Simulation summary

Hf4InGaN2 (P-6m2) was studied in r2SCAN, where its volume per atom equals 16.1 Å^3/atom. Within HSEsol, the (11-20) surface of LuBiO2 (R-3m) (3.4 Å film) is found to have a calculated minimum vertical band gap of 0.420 eV. Ti12NiAl3 (P4/mmm) was studied in HSEsol, where its DOS near E_F (about ±0.4 eV) equals 0.851 states/eV per atom. Within r2SCAN, a (001)-oriented HgRbSbSe₃ surface (P2₁/c, monoclinic) (8.4 Å thick film) is found to have an ionization energy of 4.64 eV. a (110)-oriented NiCo₂Rh surface (P4mm, tetragonal) (5.4 Å thick film) was studied in SevenNet-l3i5 (machine-learned potential), where its surface energy γ equals 2.20 J m-2. Germanium substituting for gallium (Ge(Ga)) in Ga₂PdRhLa (I-4m2, tetragonal) (site fraction 1/10) was studied in BEEF-vdW, where its DOS near E_F (about ±0.4 eV) equals 0.665 states/eV per atom. A neutral Rb interstitial in RbAgSiF6 (P312) (27-atom cell, from the pure elements) was studied in SevenNet-0 (machine-learned potential), where its formation energy equals -2.18 eV. a (100)-oriented Cu₂SrAs₂ surface (P4/nmm, tetragonal) (4.2 Å thick film) was studied in SevenNet-l3i5 (machine-learned potential), where its surface energy γ equals 0.55 J m-2. Within PBEsol, a (11-20)-oriented BeK₂Rb₂As₂ surface (R-3m, rhombohedral) (8.5 Å thick film) is found to have an E_vac − E_CBM of 2.45 eV. Neutral antisite antimony on the tellurium sublattice (Sb(Te)) (site 2 of 3) in Sc₅SbTe₅ (P-1, triclinic) (periodic cell with 33 atoms) was studied in HSE06, where its DOS near E_F (about ±0.4 eV) equals 0.317 states/eV per atom. a (11-20)-oriented AgNa₄I₅ surface (R-3m, rhombohedral) (6.7 Å thick film) was studied in HSE12, where its ionization energy equals 5.89 eV. Within r²SCAN+D3(BJ)-ATM, molybdenum substituting for tantalum (Mo(Ta)) in TaLa₂KO₆ (R3, rhombohedral) (site fraction 1/4) is found to have an energy of substitution of 4.15 eV. BaNiSiGe (Pm) was studied in PBEsol, where its calculated density equals 6.068 g/cm³, its average nearest-neighbour interatomic distance equals 2.598 Å, its average bond length from Ge to its 3 closest atoms equals 2.480 Å and its average bond length from Si to its 3 closest atoms equals 2.453 Å. Within PBEsol, silicon substituting for germanium (Si(Ge)) (site 3 of 4) in CuZr₂Ge₄ (Cmcm, orthorhombic) (6.25% Si substitution) is found to have a DOS near E_F (about ±0.4 eV) of 0.313 states/eV per atom. Within PBEsol, the (110) surface of NbO (Pm-3m) (6.9 Å film) is found to have a DOS near E_F (about ±0.2 eV) of 0.765 states/eV per atom. A neutral N vacancy (next to 2 Al) in InAl2N3 (Imm2) (54-atom cell, from the pure elements) was studied in r2SCAN, where its formation energy equals 3.44 eV.